DFT results

With optB88-vdW, we obtain for tetragonal TiW2Al5 (P4/mmm) a DOS within ~0.2 eV of EF of 0.633 states/eV per atom.
Calculations on tetragonal InAu2Sb (P4/mmm) (+1% uniaxial deformation along [100], cell otherwise fixed) with LDA yield a DOS within ~0.2 eV of EF of 0.388 states/eV per atom, a ⟨vF⟩ of 10.80 10⁵ m/s, a strain energy per atom of 1.007 meV atom⁻¹ and an applied uniaxial stress (σ > 0 for tension) of 1.238 GPa.
With PBEsol, we obtain for LuScSi (I4/mmm) (-2% biaxial strain in the (001) plane) a DOS within ~0.2 eV of EF of 1.267 states/eV per atom, a strain energy per atom of 9.074 meV atom⁻¹ and an average in-plane stress (σxx + σyy)/2 (tensile > 0) of -3.271 GPa.
Calculations on rhombohedral Co3Ni (R-3m) (biaxial ε∥ = -1.5%, (0001) plane) with OFR2 yield a DOS within ~0.2 eV of EF of 0.971 states/eV per atom, a ⟨vF⟩ of 3.334 10⁵ m/s, a spin polarisation near the Fermi level of -70.38 % and a maximum local spin moment of 1.688 μ_B.
With r²SCAN-L, we obtain for orthorhombic Ti2MoGe2Si4 (C222) (biaxial ε∥ = -1.5%, (100) plane) a DOS within ~0.2 eV of EF of 0.286 states/eV per atom.
Calculations on orthorhombic Sr4Zn3Ga (Pmm2) with rVV10 yield a DOS within ~0.2 eV of EF of 0.861 states/eV per atom.
Calculations on rhombohedral IrCu6 (R-3m) with r2SCAN yield a DOS within ~0.2 eV of EF of 0.451 states/eV per atom.
With HSE03+SOC, we obtain for hexagonal SrAuAs (P-6m2) (biaxial ε∥ = +2.4%, (0001) plane) a DOS within ~0.2 eV of EF of 0.113 states/eV per atom, a strain energy per atom of 15.64 meV atom⁻¹ and an average in-plane stress (σxx + σyy)/2 (tensile > 0) of 4.072 GPa.
With r2SCAN, we obtain for monoclinic Rh4Ni3 (Cm) (2.5 GPa) a DOS within ~0.2 eV of EF of 1.192 states/eV per atom, a spin polarisation near the Fermi level of -18.39 % and a maximum local spin moment of 0.881 μ_B.
With PBEsol, we obtain for trigonal Ag7Ga2 (P-3m1) a DOS within ~0.2 eV of EF of 0.270 states/eV per atom.
With MS0, we obtain for tetragonal CuMo8 (I4/mmm) (uniaxial strain ε = +1.5% along [110]) a DOS within ~0.2 eV of EF of 0.724 states/eV per atom, a strain energy per atom of 2.269 meV atom⁻¹ and an applied uniaxial stress (σ > 0 for tension) of 3.397 GPa.
With r2SCAN, we obtain for tetragonal VRh (P4/mmm) (12 GPa) a DOS within ~0.2 eV of EF of 0.983 states/eV per atom and a ⟨vF⟩ of 4.784 10⁵ m/s.
Calculations on cubic Ni2CoGe (F-43m) with r2SCAN yield a DOS within ~0.2 eV of EF of 1.048 states/eV per atom and a ⟨vF⟩ of 2.070 10⁵ m/s.
With r2SCAN, we obtain for rhombohedral Pd3InSnBi (R3) (remark: doubtful) a DOS within ~0.2 eV of EF of 0.368 states/eV per atom.
Calculations on orthorhombic BaIr2Tl5 (Immm) (3 GPa) with PBEsol yield a DOS within ~0.2 eV of EF of 0.444 states/eV per atom.
Calculations on PtAl (P63/mmc) with r2SCAN yield a DOS within ~0.2 eV of EF of 0.236 states/eV per atom, a ⟨vF⟩ of 10.38 10⁵ m/s, an arithmetic mean of the Voigt and Reuss shear moduli of 40.56 GPa, a Young's modulus (Voigt–Reuss–Hill average) of 112.2 GPa, a second-order elastic constant C11 of 176.2 GPa and a second-order elastic constant C12 of 157.1 GPa.
Calculations on tetragonal Yb4SiSe3 (I4/mmm) with r2SCAN yield a DOS within ~0.2 eV of EF of 0.731 states/eV per atom.
Calculations on orthorhombic PtCu3Al (Imm2) with PBEsol yield a DOS within ~0.2 eV of EF of 0.311 states/eV per atom, an arithmetic mean of the Voigt and Reuss shear moduli of 64.56 GPa, a Young's modulus (Voigt–Reuss–Hill average) of 172.5 GPa, a Poisson's ratio (Voigt–Reuss–Hill average) of 0.336, a longitudinal sound speed in the polycrystalline material of 4.902 km/s and a S-wave velocity of the polycrystalline material of 2.437 km/s.
Calculations on Ir3Pd (Pmmn) (on the lattice of Co3Pd) with HSE06 yield a DOS within ~0.2 eV of EF of 1.064 states/eV per atom.
With PBEsol, we obtain for Ta2S5 (Cmmm) a DOS within ~0.2 eV of EF of 0.529 states/eV per atom, an arithmetic mean of the Voigt and Reuss shear moduli of 39.53 GPa, a Young's modulus (Voigt–Reuss–Hill average) of 102.4 GPa, a Poisson's ratio (Voigt–Reuss–Hill average) of 0.295, a longitudinal sound speed in the polycrystalline material of 5.110 km/s and a S-wave velocity of the polycrystalline material of 2.756 km/s.
Calculations on tetragonal CeCoNiSb2 (P4/nmm) with r2SCAN yield a DOS within ~0.2 eV of EF of 1.066 states/eV per atom.
With HISS+SOC, we obtain for hexagonal Hf3Ti3CoSeS (P-6) (biaxial ε∥ = -0.8%, (0001) plane) a DOS within ~0.2 eV of EF of 0.378 states/eV per atom.
Calculations on cubic Ca6AlGaO2 (Fm-3m) with LAK yield a DOS within ~0.2 eV of EF of 0.627 states/eV per atom.
Calculations on Ru2AgCu5 (P3m1) (+3% uniaxial strain along [0001]) with MS-B86bl yield a DOS within ~0.2 eV of EF of 0.751 states/eV per atom, a strain energy per atom of 6.251 meV atom⁻¹ and an applied uniaxial stress (σ > 0 for tension) of 6.574 GPa.
Calculations on tetragonal Ba2RuPbS6 (P4/mmm) (3 GPa) with PBEsol yield a DOS within ~0.2 eV of EF of 0.549 states/eV per atom and a maximum local spin moment of 1.692 μ_B.
With r2SCAN, we obtain for trigonal W2Ru7Co (P3m1) (shear strain of +4.5% between the [1-100] and [0001] directions) a DOS within ~0.2 eV of EF of 0.861 states/eV per atom, a spin polarisation near the Fermi level of -3.67 % and a maximum local spin moment of 1.561 μ_B.
With MS1, we obtain for tetragonal Ti4MoIr3 (I4/mmm) (cell parameters taken from Hf4MoIr3) a DOS within ~0.2 eV of EF of 0.540 states/eV per atom.
Calculations on trigonal Ru2Ga2Ge (P-3m1) (cell parameters taken from Co2Ga2Ge) with SG4 yield a DOS within ~0.2 eV of EF of 0.406 states/eV per atom.
With rev-vdW-DF2, we obtain for rhombohedral PtW2Te3Se3 (R3) a DOS within ~0.2 eV of EF of 0.723 states/eV per atom.
With N12, we obtain for orthorhombic VB4 (Immm) (cell parameters taken from NbB4) a DOS within ~0.2 eV of EF of 0.369 states/eV per atom.
Calculations on tetragonal Mn3CoPtNi (P4mm) with PBEsol (remark: doubtful) yield a DOS within ~0.2 eV of EF of 0.679 states/eV per atom.
Calculations on orthorhombic La2Li2HfZrPt4 (C222) with AM05 yield a DOS within ~0.2 eV of EF of 0.668 states/eV per atom.